First-principles data

DFT (r2SCAN) gives a Zn atom (bonded to 5 O; to 4 O without the defect; 2.37 Å from the defect) at interstitial H (charge -1; as a hydroxyl; nearest metals Zn at 2.4 Å, Zn at 2.4 Å, In at 2.6 Å, Zn at 2.7 Å and Zn at 2.7 Å) in amorphous InGaZnO_x (In/Ga/Zn molar ratio 1/3/6) (remark: such values missed their lab check; a learned potential made the glass; metals trap two of the electrons, and in HSE06 such forms are almost never as stable as charge +1) a ⁶⁷Zn C_Q of -12.7 MHz and an EFG asymmetry parameter η of 0.27.